r2SCAN+U+rVV10 run on O1-CoO2 [P-3m1] finished: bulk elastic modulus = 78 GPa